Calculated properties

BeZn4Se5 (R3m); DFT-PBEsol; ΔEf: -0.67 eV per atom
monoclinic Ag2GeS2Se2Sr (C2, #5); r²SCAN+rVV10; mh* (harmonic average over directions): 0.379 m_e
tetragonal CrMo2Ti (P4/mmm, #123); MS0; V/N: 14.6 Å^3/atom
tetragonal Ga2MgSe4 (P-42m, #111); PBEsol+D3(BJ); ΔEf: -0.71 eV per atom